Calculated properties

formula & symmetry & system & method & remark & result \\
\hline
Ga2SSe2 & Cc & hole-type charge carriers & HSE06 + spin-orbit coupling & - & Seebeck coefficient at 300 K (doping 1e+18 per cm³) 577 μV/K; Seebeck coefficient at 300 K (doping 1e+19 per cm³) 380 μV/K; Seebeck coefficient at 300 K (doping 1e+20 per cm³) 190 μV/K; Seebeck coefficient at 300 K (doping 1e+21 per cm³) 63 μV/K \\
BaH2 & P63/mmc & electrons & r²SCAN + spin-orbit coupling & - & Seebeck coefficient at 300 K (doping 1e+18 per cm³) -504 μV/K; Seebeck coefficient at 300 K (doping 1e+19 per cm³) -310 μV/K; Seebeck coefficient at 300 K (doping 1e+20 per cm³) -136 μV/K; Seebeck coefficient at 300 K (doping 1e+21 per cm³) -36 μV/K \\
tetragonal BH4Na & P4_2/nmc & n-type carriers & HSE06 + spin-orbit coupling & - & Seebeck coefficient at 300 K (doping 1e+18 per cm³) -486 μV/K; Seebeck coefficient at 300 K (doping 1e+19 per cm³) -292 μV/K; Seebeck coefficient at 300 K (doping 1e+20 per cm³) -134 μV/K; Seebeck coefficient at 300 K (doping 1e+21 per cm³) -56 μV/K \\
Sc6WO12 & R-3 & holes & HSE06 + spin-orbit coupling & - & Seebeck coefficient at 300 K (doping 1e+18 per cm³) 617 μV/K; Seebeck coefficient at 300 K (doping 1e+19 per cm³) 421 μV/K; Seebeck coefficient at 300 K (doping 1e+20 per cm³) 246 μV/K; Seebeck coefficient at 300 K (doping 1e+21 per cm³) 125 μV/K \\
Ca2Ti3O8 & C2/m & electrons & HSE06 + spin-orbit coupling & - & Seebeck coefficient at 300 K (doping 1e+18 per cm³) -625 μV/K; Seebeck coefficient at 300 K (doping 1e+19 per cm³) -428 μV/K; Seebeck coefficient at 300 K (doping 1e+20 per cm³) -240 μV/K; Seebeck coefficient at 300 K (doping 1e+21 per cm³) -106 μV/K \\
As2STe2 & R-3m & n-type carriers & r²SCAN + spin-orbit coupling & The undoped crystal's own electrons and holes change the coefficient by 10 μV/K or more up to 10¹⁸ per cm³ at 600 K and up to 10¹⁹ at 900 K, and the second set's often at heavier doping and lower temperature too. Those values hang on the gap, and on giving electrons and holes the same relaxation time. r2SCAN usually makes a gap too narrow. HSE06 gives these bands a gap of 0.81 eV & Seebeck coefficient at 300 K (doping 1e+18 per cm³) -280 μV/K; Seebeck coefficient at 300 K (doping 1e+19 per cm³) -139 μV/K; Seebeck coefficient at 300 K (doping 1e+20 per cm³) -85 μV/K; Seebeck coefficient at 300 K (doping 1e+21 per cm³) -45 μV/K \\
PSbSr2Zn & P2_1/m & hole-type charge carriers & HSE06 + spin-orbit coupling & - & Seebeck coefficient at 300 K (doping 1e+18 per cm³) 350 μV/K; Seebeck coefficient at 300 K (doping 1e+19 per cm³) 168 μV/K; Seebeck coefficient at 300 K (doping 1e+20 per cm³) 52 μV/K \\
OPSbSr4 & I4mm & n-type carriers & HSE06 + spin-orbit coupling & - & Seebeck coefficient at 300 K (doping 1e+18 per cm³) -351 μV/K; Seebeck coefficient at 300 K (doping 1e+19 per cm³) -167 μV/K; Seebeck coefficient at 300 K (doping 1e+20 per cm³) -50 μV/K \\
F6Rb3Sc & Fm-3m & hole-type charge carriers & HSE06 + spin-orbit coupling & The holes are so heavy that they may hop rather than move in bands, which the calculation assumes & Seebeck coefficient at 300 K (doping 1e+18 per cm³) 868 μV/K; Seebeck coefficient at 300 K (doping 1e+19 per cm³) 670 μV/K; Seebeck coefficient at 300 K (doping 1e+20 per cm³) 472 μV/K; Seebeck coefficient at 300 K (doping 1e+21 per cm³) 273 μV/K \\
HfZr2Ni4Sb4 & I-42m & electrons & HSE06 + spin-orbit coupling & - & Seebeck coefficient at 300 K (doping 1e+18 per cm³) -524 μV/K; Seebeck coefficient at 300 K (doping 1e+19 per cm³) -330 μV/K; Seebeck coefficient at 300 K (doping 1e+20 per cm³) -161 μV/K; Seebeck coefficient at 300 K (doping 1e+21 per cm³) -46 μV/K \\
B4O12Sc3Y & P-1 & hole-type charge carriers & r²SCAN + spin-orbit coupling & - & Seebeck coefficient at 300 K (doping 1e+18 per cm³) 718 μV/K; Seebeck coefficient at 300 K (doping 1e+19 per cm³) 521 μV/K; Seebeck coefficient at 300 K (doping 1e+20 per cm³) 328 μV/K; Seebeck coefficient at 300 K (doping 1e+21 per cm³) 156 μV/K \\
P2S6Sr2 & P2_1/c & hole-type charge carriers & r²SCAN + spin-orbit coupling & - & Seebeck coefficient at 300 K (doping 1e+18 per cm³) 664 μV/K; Seebeck coefficient at 300 K (doping 1e+19 per cm³) 466 μV/K; Seebeck coefficient at 300 K (doping 1e+20 per cm³) 270 μV/K; Seebeck coefficient at 300 K (doping 1e+21 per cm³) 92 μV/K \\
DySe2 & P4/nmm & n-type carriers & r²SCAN + spin-orbit coupling & The undoped crystal's own electrons and holes change the coefficient by 10 μV/K or more up to 10²¹ per cm³ at 300 K, up to 10²¹ at 600 K and up to 10²¹ at 900 K, and the second set's often at heavier doping and lower temperature too. Those values, of which some even have their sign reversed, hang on the overlap, and on giving electrons and holes the same relaxation time. r2SCAN can close a real gap & Seebeck coefficient at 300 K (doping 1e+18 per cm³) 0 μV/K; Seebeck coefficient at 300 K (doping 1e+19 per cm³) 0 μV/K; Seebeck coefficient at 300 K (doping 1e+20 per cm³) 0 μV/K; Seebeck coefficient at 300 K (doping 1e+21 per cm³) 1 μV/K \\
HfO4Ti & Cmmm & hole-type charge carriers & r²SCAN + spin-orbit coupling & - & Seebeck coefficient at 300 K (doping 1e+18 per cm³) 584 μV/K; Seebeck coefficient at 300 K (doping 1e+19 per cm³) 386 μV/K; Seebeck coefficient at 300 K (doping 1e+20 per cm³) 196 μV/K; Seebeck coefficient at 300 K (doping 1e+21 per cm³) 58 μV/K \\
orthorhombic As2O5 & - & hole-type charge carriers & HSE06 + spin-orbit coupling & The holes are so heavy that they may hop rather than move in bands, which the calculation assumes & Seebeck coefficient at 300 K (doping 1e+18 per cm³) 752 μV/K; Seebeck coefficient at 300 K (doping 1e+19 per cm³) 554 μV/K; Seebeck coefficient at 300 K (doping 1e+20 per cm³) 356 μV/K; Seebeck coefficient at 300 K (doping 1e+21 per cm³) 161 μV/K \\
CdPSbSn & Cc & n-type carriers & r²SCAN + spin-orbit coupling & The undoped crystal's own electrons and holes change the coefficient by 10 μV/K or more up to 10¹⁸ per cm³ at 600 K and up to 10¹⁸ at 900 K, and the second set's often at heavier doping and lower temperature too. Those values hang on the gap, and on giving electrons and holes the same relaxation time. r2SCAN usually makes a gap too narrow. HSE06 gives these bands a gap of 0.56 eV & Seebeck coefficient at 300 K (doping 1e+18 per cm³) -115 μV/K; Seebeck coefficient at 300 K (doping 1e+19 per cm³) -40 μV/K \\